compound	method	remark	result
Al2O3(01-12) [R-3c] on LiB3O5(100) [Pna21]	r2SCAN+rVV10 with HSE06 band edges	-	barrier height for holes going from Al2O3 to LiB3O5 0.246 eV; barrier height for electrons going from LiB3O5 to Al2O3 0.0235 eV
HfO2(110) [Pca21] on Si2CN4(100) [Aea2]	r2SCAN+rVV10 with HSE06 band edges	-	barrier height for holes going from HfO2 to Si2CN4 -0.741 eV; barrier height for electrons going from Si2CN4 to HfO2 -0.469 eV
Rb2TeCl6(110) [Fm-3m] on CdCN2(01-12) [R-3m]	r2SCAN+rVV10 with HSE06 band edges	-	barrier height for holes going from Rb2TeCl6 to CdCN2 -1.49 eV; barrier height for electrons going from CdCN2 to Rb2TeCl6 -2.01 eV
Al5C3N(0001) [P63/mmc] on AlSb(111)A [F-43m], lattice match 2	r2SCAN+rVV10 with HSE06 band edges	-	barrier height for holes going from Al5C3N to AlSb -1.41 eV; barrier height for electrons going from AlSb to Al5C3N -0.660 eV
BaO2(001) [I4/mmm] on GdTaO4(001) [P2/c]	r2SCAN+rVV10 with HSE06 band edges	4f levels left out	barrier height for holes going from BaO2 to GdTaO4 1.34 eV; barrier height for electrons going from GdTaO4 to BaO2 -0.408 eV
P-3m1 ZrS2(0001) on P-3m1 CaMg2N2(0001)	r2SCAN+rVV10 with HSE06 band edges	-	barrier height for holes going from ZrS2 to CaMg2N2 -0.651 eV; barrier height for electrons going from CaMg2N2 to ZrS2 -2.29 eV
FeAs2(001) [Pnnm] on MoTe2(0001) [P63/mmc]	r2SCAN+rVV10 with HSE06 band edges	-	barrier height for holes going from FeAs2 to MoTe2 0.242 eV; barrier height for electrons going from MoTe2 to FeAs2 0.357 eV
Aea2 Si2CN4(100) on P43212 ZnP2(001)	r2SCAN+rVV10 with HSE06 band edges	-	barrier height for holes going from Si2CN4 to ZnP2 -1.41 eV; barrier height for electrons going from ZnP2 to Si2CN4 2.24 eV